Computed values

crystal, symmetry, case, method, work function [eV], experiment
TiNbTc2(210) surface, "Fm-3m, No. 225", -, r2SCAN, 3.98, -
Zr2Zn, I4/mmm, (110) surface, r2SCAN, 4.12, -
FeGaAl, Pmmm, (111) surface, r2SCAN, 4.65, -
Ta5W(100) surface, "C2/m, No. 12", -, r2SCAN, 3.83, -
Nb3Ge2(100) surface, "P4/mbm, No. 127", -, PBEsol, 3.95, -
Ti3Se4(21-30) surface, "P6_3/m, No. 176", -, r2SCAN, 4.75, -
V5AlC2(010) surface, "Immm, No. 71", -, r2SCAN, 3.64, -
Ti6N5(010) surface, "C2/m, No. 12", -, r2SCAN, 2.85, -
Ti2CrRh(110) surface, "P4/mmm, No. 123", -, r2SCAN, 4.33, -
orthorhombic CaVO3(110) surface, -, -, PBEsol, 3.46, -
B1 neodymium monotelluride(100) surface, -, -, r2SCAN, 3.06, -
platinum(311) surface, -, -, r2SCAN, 5.61, Pt (Fm-3m): work function = 5.32 eV (effective work function)
Bi3OTe3(10-11) surface, "P6_3/m, No. 176", -, r²SCAN+rVV10, 3.86, -
Pd6Ag5Sn(001) surface, "P2/m, No. 10", -, RPBE, 4.42, -
CsCl-type ruthenium monosilicide(211) surface, -, -, r2SCAN, 4.83, -
Y8C3O2(310) surface, "C2/m, No. 12", -, r²SCAN+rVV10, 2.79, -
V2Ru3Si(100) surface, "Cmmm, No. 65", -, r2SCAN, 4.56, -
Ti5TaC5, C2/m, (101) surface, r2SCAN, 3.90, -
TaGe(100) surface, "P2_13, No. 198", -, PBEsol, 4.22, -
Nb3NiSi3(10-1) surface, "C2/m, No. 12", no spin, r2SCAN, 4.14, -
Dy3Cu6Sn5(031) surface, "Immm, No. 71", -, r²SCAN+rVV10, 3.81, -
NbMn2 Laves phase(11-20) surface, -, -, r2SCAN, 4.13, -
LiRh2As(110) surface, "Fm-3m, No. 225", -, r2SCAN, 4.04, -
Ir3Si2(10-11) surface, "P-3m1, No. 164", -, LDA, 5.37, -